{"compound": "the gas-phase reaction Br2 → 2 Br", "method": "ωB97M-V//PBE0-D3(BJ) in PySCF", "remark": "not checked against measurements", "ΔH_298K of reaction [kJ mol⁻¹]": 176.3}
{"compound": "gas-phase reaction MoOF4 + SiH4 → Mo(O)HF3 + SiH3F", "method": "ωB97M-V//PBE0-D3(BJ)", "remark": "not checked against measurements", "ΔH_298K for the reaction [kJ mol⁻¹]": -9.5, "ΔGr at 298 K and 1 bar [kJ mol⁻¹]": -18, "ΔGr at 500 K and 1 bar [kJ mol⁻¹]": -24, "ΔGr at 700 K and 1 bar [kJ mol⁻¹]": -30}
{"compound": "gas-phase reaction Al(EtCp)Cl2 → Al(EtCp)Cl + Cl", "method": "r²SCAN-D4//PBE0-D3(BJ)", "remark": "not checked against measurements", "ΔH_298K of reaction [kJ mol⁻¹]": 465.9}
{"compound": "gas-phase reaction Ta(OEt)5 → TaH(OEt)4 + MeCHO", "method": "CCSD(T)//PBE0-D3(BJ)", "remark": "not checked against measurements", "ΔH_298K for the reaction [kJ mol⁻¹]": 202.3}
{"compound": "gas-phase reaction WOCl₄ + SiH₃N(CH₃)₂ → WO(N(CH₃)₂)Cl₃ + SiH₃Cl", "method": "CCSD(T)//ωB97X-D3(BJ)", "remark": "not checked against measurements", "298 K reaction enthalpy [kJ mol⁻¹]": -81.6}
{"compound": "gas-phase reaction In(acac)3 + H2O → In(OH)(acac)2 + Hacac", "system": "acac: acetylacetonato", "method": "ωB97M(2)//PBE0-D3(BJ)", "remark": "not checked against measurements", "ΔH_298K for the reaction [kJ mol⁻¹]": 84.5}
{"compound": "gas-phase reaction Rh(tfac)3 + H2 → RhH(tfac)2 + Htfac", "system": "tfac: trifluoroacetylacetonato", "method": "ωB97M-V//PBE0-D3(BJ)", "remark": "not checked against measurements", "ΔH_298K for the reaction [kJ mol⁻¹]": 65.8, "ΔGr at 298 K and 1 bar [kJ mol⁻¹]": 40, "ΔGr at 500 K and 1 bar [kJ mol⁻¹]": 21, "ΔGr at 700 K and 1 bar [kJ mol⁻¹]": 3}
{"compound": "gas-phase reaction Si(CH3)3(N(C(CH3)(NCH3))(CH3)) → Si(CH3)3(N(C(CH3)(N))(CH3)) + CH3", "method": "r²SCAN-D4//PBE0-D3(BJ)", "ΔH_298K of reaction [kJ mol⁻¹]": 289.1}
{"compound": "gas-phase reaction BCl3 + H2S → BCl2(SH) + HCl", "method": "CCSD(T)//PBE0-D3(BJ)", "remark": "not checked against measurements", "ΔH_298K for the reaction [kJ mol⁻¹]": 6.1}
{"compound": "gas-phase reaction Hf(CH3O)(MeCp)2(CH3) + Si(NH2)4 → Hf(MeCp)2(CH3)(NH2) + Si(NH2)3(OCH3)", "system": "second reactant: a molecular model of an amino group; surface modeled: silicon nitride", "method": "r²SCAN-D4//ωB97X-D3(BJ)", "remark": "not checked against measurements", "298 K reaction enthalpy [kJ mol⁻¹]": 18.2}
{"compound": "gas-phase reaction MoCp2 + Si(NH2)4 → MoH(NHSi(NH2)3)Cp2", "system": "second reactant: a molecular model of an amino group; surface modeled: silicon nitride", "method": "PW6B95-D3(BJ)//ωB97X-D3(BJ)", "remark": "not checked against measurements", "298 K reaction enthalpy [kJ mol⁻¹]": -61.6}
{"compound": "formation of MoO(OH)I₃ from MoO₂I₂ and HI via gas-phase addition", "method": "PBE0-D3(BJ)//ωB97X-D3(BJ)", "remark": "not checked against measurements", "298 K reaction enthalpy [kJ mol⁻¹]": -7.8}
{"compound": "gas-phase reaction HfCp2Cl2 + cyclo[NHSiH2NHSiH2] → Hf(cyclo[NSiH2NHSiH2])CpCl2 + CpH", "system": "second reactant: a molecular model of a silazane ring of two Si; surface modeled: silicon nitride", "method": "ωB97M-V//ωB97X-D3(BJ)", "remark": "not checked against measurements; a structure keeps a stray imaginary mode", "298 K reaction enthalpy [kJ mol⁻¹]": 43.9, "reaction Gibbs free energy (T = 100 °C, p = 1 bar) [kJ mol⁻¹]": 34.7, "reaction Gibbs free energy (T = 200 °C, p = 1 bar) [kJ mol⁻¹]": 33.4, "reaction Gibbs free energy (T = 300 °C, p = 1 bar) [kJ mol⁻¹]": 32.2, "reaction Gibbs free energy (T = 400 °C, p = 1 bar) [kJ mol⁻¹]": 31.3}
{"compound": "gas-phase ligand-exchange pathway from Ni(tmeda)Cl₂ + SiH₂Cl₂ to NiH(tmeda)Cl + SiHCl₃", "system": "tmeda: tetramethylethylenediamine", "method": "PW6B95-D3(BJ)//ωB97X-D3(BJ)", "remark": "not checked against measurements; a ground state's spin is unsure", "298 K reaction enthalpy [kJ mol⁻¹]": 77.9}
{"compound": "gas-phase reaction Hf(CH3)2Cp2 + B(OH)(OSiH3)2 → Hf(OB(OSiH3)2)(CH3)Cp2 + CH4", "system": "second reactant: a molecular model of boron's hydroxyl; surface modeled: silica", "method": "ωB97M-V//ωB97X-D3(BJ)", "remark": "not checked against measurements", "298 K reaction enthalpy [kJ mol⁻¹]": -184.4, "reaction Gibbs free energy (T = 100 °C, p = 1 bar) [kJ mol⁻¹]": -162.4, "reaction Gibbs free energy (T = 200 °C, p = 1 bar) [kJ mol⁻¹]": -155.6, "reaction Gibbs free energy (T = 300 °C, p = 1 bar) [kJ mol⁻¹]": -148.5, "reaction Gibbs free energy (T = 400 °C, p = 1 bar) [kJ mol⁻¹]": -141.2}
{"compound": "gas-phase reaction SiBrI3 → SiBrI + I2", "method": "r²SCAN-D4//PBE0-D3(BJ)", "remark": "not checked against measurements", "ΔH_298K of reaction [kJ mol⁻¹]": 285.3}